| crystal | space group | case | functional | quadrupole coupling eQVzz/h of ⁶⁹Ga [MHz] | net spin on the atom (in its Voronoi cell) [electrons] |
|---|---|---|---|---|---|
| wurtzite GaN | P63mc | Hg on Ga's site, charge 0, spin 1/2, about Cs symmetry, nucleus: Ga with 4 N at 1.92 to 1.95 Å, 4.79 Å from the atom with the most spin, mean of 2 alike | PBEsol on HSE06 geometries | -8.25 | 0.001 |
| β-Ga2O3 | - | Sn-vacancy pair (Sn_Ga–V_Ga), charge 0, spin 1, on the Ga site with 4 O at a mean 1.84 Å and the Ga site with 4 O at a mean 1.84 Å, about C2h symmetry, nucleus: Ga with 6 O at 1.92 to 2.08 Å, 1.98 Å from the atom with the most spin, mean of 4 alike | r²SCAN on HSE06 geometries | 11.7 | -0.007 |